Simulation summary

strontium tin telluride SrSn₃Te₄ (space group R-3m), temperature: 600, bands: hse06, carriers: holes, doping: 19 by r2SCAN's bands fitted to HSE06's (with spin-orbit coupling) → band gap of the bands used, in HSE06 with spin-orbit coupling 0.56 eV
cadmium beryllium telluride Cd₃BeTe₄ (space group I-42m), temperature: 300, bands: hse06, carriers: electrons, doping: 19 by r2SCAN's bands fitted to HSE06's (with spin-orbit coupling) → band gap of the bands used, in HSE06 with spin-orbit coupling 1.79 eV
SrGeSe₂ (space group Pmc2₁) by r2SCAN's bands fitted to HSE06's (with spin-orbit coupling) → band gap of the bands used, in HSE06 with spin-orbit coupling 1.09 eV
CdI2-type germanium diiodide (space group P-3m1) by r2SCAN's bands fitted to HSE06's (with spin-orbit coupling) → band gap of the bands used, in HSE06 with spin-orbit coupling 2.32 eV